Computed values

HSE06 predicts that Sr2Fe3O6Te in I4/mmm has a calculated minimum direct band gap of 2.53 eV and a calculated SOC-corrected band gap of 2.11 eV.